r²SCAN+rVV10 gives a surface O atom (bonded to 2 Zn, and to Zr of the adsorbate; accepting an H bond from O; 1.7 Å below the adsorbate-free surface's top heavy atom) beside intact adsorbed ZrCl4 on a-InGaZnO4 functionalized with OH at 6.9 groups/nm² (adsorbed at an areal density of 0.86/nm²) (remark: one small patch, and a learned potential made the glass; the surface is metastable, as it has a lower form; a bond of the surface opens) a minimum bond distance r_min(O–Zn) of 1.91 Å, a largest bond length d(O–Zn) of 1.96 Å, an interatomic distance of the O-Zr bond (substrate to adsorbate) of 2.00 Å and a r(H···A) as hydrogen-bond acceptor from O–H of 2.08 Å.
r²SCAN+rVV10 gives a surface O atom (bonded to 3 Zn; 1.8 Å below the surface's top heavy atom; one of 4 alike) of fluorinated wurtzite ZnO(10-10), with 11.9 F per nm² (remark: the surface is metastable, as it has a lower form) a minimum bond distance r_min(O–Zn) of 1.83 Å and a largest bond length d(O–Zn) of 1.90 Å.